| Formula | Space group | Case | Theory | Remark | Result |
|---|---|---|---|---|---|
| ZnSiSb2 | I-42d | biaxially strained by -0.5% in the (100) plane | HSE06 | - | calculated band gap 1.17 eV |
| Cd4SiGeO8 | F-43m | - | r²SCAN | - | mass density 6.638 g/cm3; mean nearest-neighbour distance 1.881 Å; lattice parameter a 8.788 Å; mean Cd-site bond distance (CN = 6) 2.308 Å |
| BaAgSeF | P4/nmm | - | SG4 | - | calculated lowest direct bandgap 1.303 eV |
| ScGaAl2N4 | P2/m | - | r²SCAN | - | speed of sound (shear waves, polycrystal) 5.922 km/s; elastic Debye temperature θ_D 925.1 K |
| CdZn4S5 | R3m | - | PBEsol | - | static dielectric constant κ 9.2 |
| Zr3S5Te | P3m1 | - | LDA+SOC | - | mean density of states in a window of roughly ±0.2 eV centred on E_F 0.208 states/eV per atom |
| MgY3O | Pm-3m | - | PBEsol | without LO-TO splitting | maximum zone-center phonon frequency (no LO-TO splitting) 370 cm⁻¹ |
| InGaAl4P2As4 | Cm | biaxially strained by +2% in the (100) plane | PBEsol | - | volume 23.4 Å^3/atom |
| VIr3 | Pm-3m | - | PBEsol | - | mean density of states in a window of roughly ±0.4 eV centred on E_F 0.678 states/eV per atom; Hill shear modulus 235.6 GPa; E_VRH 579.3 GPa; stiffness matrix element C11 589.1 GPa; stiffness matrix element C12 240.9 GPa; stiffness matrix element C44 288.5 GPa |
| Zr3Ga5 | Pmmm | cell parameters taken from Ti3Ga5 | r2SCAN+SOC | - | calculated band gap 0.00 eV |
| InAu2Sb | Pm | +1.5% uniaxial strain along [010], other dimensions held | HSE06 | doubtful: it relaxed to a cell whose proportions differ from the given one's by over 8% | min. optical phonon freq. at Γ (imag. as negative) 38.43 cm⁻¹ |
| BaTiF6 | R-3m | -1.2% uniaxial strain parallel to [11-20] | PBEsol | - | volume 14.1 Å^3/atom |
| CsNaAsH | P3m1 | - | PBEsol on HSE06 bands+SOC | - | electron mobility (directional average, 300 K) 89.12 cm²/Vs; electron mobility perpendicular to the c axis at room temperature 106.1 cm²/Vs; electron mobility along the c axis at room temperature 55.22 cm²/Vs |
| HgMgSe2 | Pmc2_1 | - | PET-OMat-S (machine-learned potential) | - | min. optical phonon freq. at Γ (imag. as negative) 21.52 cm⁻¹ |
| Ti3Fe2Zn | P4/mmm | 7.5 GPa | rMS-RPBEl | - | volume 13.1 Å^3/atom |
| In4AlN2As3 | R3m | - | r²SCAN | - | mean density of states in a window of roughly ±0.2 eV centred on E_F 0.093 states/eV per atom |